Calculated properties

## Mg3Cu5 (Amm2), (010) surface, 6.0 Å film
DFT (PBEsol) results
average distance from each atom to its closest neighbor: 2.537 angstrom
z_max − z_min of the slab's atomic positions: 4.948 angstrom
separation of the closest pair of atoms: 2.470 angstrom

## (11-20)-oriented Al4CoRh surface (No. 166), 6.1 Å thin film
DFT (PBE) results
average distance from each atom to its closest neighbor: 2.419 angstrom
z_max − z_min of the slab's atomic positions: 4.208 angstrom
separation of the closest pair of atoms: 2.384 angstrom

## (001)-oriented rock salt CHf surface, 11.5 Å thin film
DFT (PBEsol) results
average distance from each atom to its closest neighbor: 2.265 angstrom
z_max − z_min of the slab's atomic positions: 9.268 angstrom
separation of the closest pair of atoms: 2.215 angstrom

## (010)-oriented GePt2Si surface (No. 26), 6.1 Å thin film
DFT (PBE) results
average distance from each atom to its closest neighbor: 2.387 angstrom
z_max − z_min of the slab's atomic positions: 4.520 angstrom
separation of the closest pair of atoms: 2.330 angstrom

## (11-20)-oriented Cu2IN2Sc surface (No. 187), 9.7 Å thin film
r2SCAN meta-GGA results
average distance from each atom to its closest neighbor: 2.105 angstrom
z_max − z_min of the slab's atomic positions: 9.748 angstrom
separation of the closest pair of atoms: 1.913 angstrom

## (010)-oriented AlGa2InP4 surface (No. 8), 4.0 Å thin film
DFT (PBE) results
average distance from each atom to its closest neighbor: 2.336 angstrom
z_max − z_min of the slab's atomic positions: 2.746 angstrom
separation of the closest pair of atoms: 2.310 angstrom

## (101)-oriented Co2Cr surface (No. 139), 9.5 Å thin film
DFT (PBEsol) results
remark: doubtful
average distance from each atom to its closest neighbor: 2.359 angstrom
z_max − z_min of the slab's atomic positions: 8.482 angstrom
separation of the closest pair of atoms: 2.337 angstrom

## (001)-oriented fcc Ti surface, 10.3 Å thin film
DFT (PBE) results
average distance from each atom to its closest neighbor: 2.803 angstrom
z_max − z_min of the slab's atomic positions: 7.999 angstrom
separation of the closest pair of atoms: 2.778 angstrom

## (010)-oriented Ge2SSnTe2 surface (No. 8), 4.2 Å thin film
DFT (PBE) results
average distance from each atom to its closest neighbor: 2.660 angstrom
z_max − z_min of the slab's atomic positions: 2.226 angstrom
separation of the closest pair of atoms: 2.448 angstrom

## (11-20)-oriented AlB2-type B2Zr surface, 9.4 Å thin film
DFT-LDA results
average distance from each atom to its closest neighbor: 1.988 angstrom
z_max − z_min of the slab's atomic positions: 7.946 angstrom
separation of the closest pair of atoms: 1.693 angstrom

## (10-11)-oriented Ca2P surface (No. 166), 7.1 Å thin film
DFT (PBEsol) results
average distance from each atom to its closest neighbor: 2.745 angstrom
z_max − z_min of the slab's atomic positions: 4.303 angstrom
separation of the closest pair of atoms: 2.710 angstrom

## thenardite (Na2O4S), (010) face, 4.9 Å thin film
DFT (PBEsol) results
average distance from each atom to its closest neighbor: 1.730 angstrom
z_max − z_min of the slab's atomic positions: 4.142 angstrom
separation of the closest pair of atoms: 1.481 angstrom

## HfNbC2, (11-20) film, about 8 Å thick ({110} on the underlying cubic axes), with Ta for the outermost Nb
DFT (PBE) results
average distance from each atom to its closest neighbor: 2.178 angstrom
thickness excluding van der Waals radii: 6.392 angstrom
substituent–host NN distance in the slab: 2.081 angstrom

## (001)-oriented B20 GeRu surface, 7.2 Å thin film
DFT (PBEsol) results
average distance from each atom to its closest neighbor: 2.464 angstrom
z_max − z_min of the slab's atomic positions: 5.688 angstrom
separation of the closest pair of atoms: 2.454 angstrom

## (11-20)-oriented CsF6RbSn surface (No. 156), 6.2 Å thin film
DFT (PBEsol) results
average distance from each atom to its closest neighbor: 2.158 angstrom
z_max − z_min of the slab's atomic positions: 5.359 angstrom
separation of the closest pair of atoms: 1.953 angstrom

## (11-20)-oriented Mg2S3Zn surface (No. 164), 7.3 Å thin film
DFT (PBEsol) results
average distance from each atom to its closest neighbor: 2.369 angstrom
z_max − z_min of the slab's atomic positions: 5.878 angstrom
separation of the closest pair of atoms: 2.271 angstrom

## MgO, (110) slab, ~10 Å thick, outermost Mg replaced by Zn
DFT (PBE) results
average distance from each atom to its closest neighbor: 2.084 angstrom
thickness excluding van der Waals radii: 8.901 angstrom
substituent–host NN distance in the slab: 2.089 angstrom

## (100)-oriented T′-CuLa2O4 surface, 5.9 Å thin film
DFT (PBEsol) results
average distance from each atom to its closest neighbor: 2.130 angstrom
z_max − z_min of the slab's atomic positions: 4.033 angstrom
separation of the closest pair of atoms: 1.874 angstrom

## (100)-oriented CdSe5Zn4 surface (No. 119), 4.1 Å thin film
DFT (PBE) results
average distance from each atom to its closest neighbor: 2.422 angstrom
z_max − z_min of the slab's atomic positions: 2.598 angstrom
separation of the closest pair of atoms: 2.396 angstrom

## (10-10)-oriented Cd3Se2Te surface (No. 186), 11.4 Å thin film
r2SCAN meta-GGA results
average distance from each atom to its closest neighbor: 2.654 angstrom
z_max − z_min of the slab's atomic positions: 9.918 angstrom
separation of the closest pair of atoms: 2.531 angstrom

## (010)-oriented NbTa surface (No. 65), 9.3 Å thin film
DFT (PBEsol) results
average distance from each atom to its closest neighbor: 2.756 angstrom
z_max − z_min of the slab's atomic positions: 6.777 angstrom
separation of the closest pair of atoms: 2.755 angstrom

## (0001)-oriented hcp Pb surface, 17.5 Å thin film
DFT (PBEsol) results
average distance from each atom to its closest neighbor: 3.411 angstrom
z_max − z_min of the slab's atomic positions: 14.34 angstrom
separation of the closest pair of atoms: 3.400 angstrom

## (110)-oriented L21 Co2FeIn surface, 4.2 Å thin film
DFT (PBEsol) results
average distance from each atom to its closest neighbor: 2.416 angstrom
z_max − z_min of the slab's atomic positions: 2.974 angstrom
separation of the closest pair of atoms: 2.331 angstrom

## (001)-oriented tetragonal AsMn2 surface, 12.6 Å thin film
DFT (PBE) results
average distance from each atom to its closest neighbor: 2.476 angstrom
z_max − z_min of the slab's atomic positions: 10.28 angstrom
separation of the closest pair of atoms: 2.431 angstrom